First-principles data

| crystal | system | method | remark | stable charge state for E$_F$ from E$_V$ to E$_C$ in Al$_{0.25}$Ga$_{0.75}$N [e] |
|---|---|---|---|---|
| Al dangling bond (backed by three N) with added OH near the interface of Si3N4 on the polar faces of Al0.25Ga0.75N | 0.7 Å from interface 1 on the Al$_{0.25}$Ga$_{0.75}$N side, metal-face Al$_{0.25}$Ga$_{0.75}$N(0001) in contact with Si$_3$N$_4$ | HISS | one site in one model; shallow levels aren't counted; a lower structure may be missing; its depth differs with its charge | 0.00 |